| formula | symmetry | theory | mass that the first step gives off as Br [%] |
|---|---|---|---|
| Ca4BiBr5 | Cmmm | r2SCAN+rVV10 | 52.0 |
| rubidium tin bromide (RbSnBr3) | Cmcm | r2SCAN+rVV10 | 27.0 |
| Ca5SnBr6 | C2/m | r2SCAN+rVV10 | 60.0 |
| Hf2Br6Cl | C2/m | r2SCAN+rVV10 | 18.3 |